Computed values

Ti10FeSb5 (space group I422), Sb-121 Moessbauer spectrometry; r²SCAN; mean isomer shift against InSb: 2.34 mm/s